initially clean Mo(100) with 5.1 Cl atoms added per nm², recoil ejection of MoCl from the surface, recoil of 8.187 eV along the outward normal given to the entire MoCl group with the ligands it shares with neighbours, 9 Mo–Mo and 1 Cl–Mo surface bonds, Mo 2.12 Å beneath the top atom, cell area 0.79 nm², 0 K, one trajectory; r2SCAN molecular dynamics; force on the MoCl group directed back towards the surface at 15.91 fs 3.90 eV/Å; force on the MoCl group directed back towards the surface at 33.62 fs 3.08 eV/Å; force on the MoCl group directed back towards the surface at 53.78 fs 2.31 eV/Å; force on the MoCl group directed back towards the surface at 76.45 fs 1.77 eV/Å; force on the MoCl group directed back towards the surface at 105.03 fs 1.37 eV/Å; force on the MoCl group directed back towards the surface at 135.85 fs 1.12 eV/Å